Simulation summary

| Formula | Symmetry | Method | Mean atomic volume [Å³ per atom] |
|---|---|---|---|
| CaMgW2O8 | I-4 | DFT-PBEsol | 12 |